We ran r2SCAN+rVV10 on HoFe2Ge2 (I4/mmm) and found that its heat of formation is -0.5 eV atom⁻¹. We ran GGA-PBEsol on AlGa2N3 (Cmc21) (temperature: 300, grain: 20) and found that its largest principal value of the PBEsol BTE lattice thermal conductivity tensor at 300 K is 116.60 W/m·K, its directionally averaged isotopically pure lattice thermal conductivity κ_lat at 300 K from the Boltzmann transport equation with the PBEsol functional is 118.64 W/m·K, its 4ph share of the total scattering rate of heat-carrying phonons in a PBEsol phonon BTE calculation at 300 K is 3.1 %, its thermal-conductivity-weighted median phonon mean free path Λ50 at 300 K (Boltzmann transport, PBEsol) is 607.2 nm, its lattice thermal conductivity along the a axis at 300 K from the Boltzmann transport equation with the PBEsol functional is 105.48 W/m·K and its κph,b (300 K, PBEsol BTE) is 113.17 W/m·K. We ran r2SCAN meta-GGA on Co2GeSi (P21) and found that its net magnetic moment μ is 0.0 Bohr magnetons per atom. We ran Meep, on r2SCAN on Cu4GdIn (F-43m) and found that its extinction ratio of the wire grid at 193 nm is 11.9 dB and its transmission of the wire grid at 193 nm is 27 %. When Nb4O15Sr5 (P-3c1) is calculated with r2SCANh, of the electrons alone, at long wavelengths, the birefringence is 0.129 and the n is 2.068. We ran r2SCAN+rVV10 on AgCuAl2Te2Se2 (C2) and found that its r2SCAN phonon thermal conductivity in the a direction at 300 K from Boltzmann transport theory is 1.80 W/m·K, its lattice thermal conductivity along the b axis at 300 K (BTE, r2SCAN) is 1.52 W/m·K, its lattice thermal conductivity along the c axis at 300 K (BTE, r2SCAN) is 1.98 W/m·K, its phonon MFP at 50% of cumulative κL at 300 K from the Boltzmann transport equation with r2SCAN is 56.1 nm, its mean κ_lat at 300 K with no phonon–isotope scattering (r2SCAN phonon BTE) is 1.84 W/m·K and its relative weight of four-phonon processes in the scattering of heat-conducting phonons at 300 K (r2SCAN Boltzmann transport) is 21.7 %. When double perovskite Ba2MoNiO6 is calculated with HSE06 hybrid DFT, the calculated electronic band gap is 3.6 eV. When Ca2Bi2O2Se3 (C2/m) is calculated with rev-vdW-DF2, the heat of formation is -1.6 eV atom⁻¹.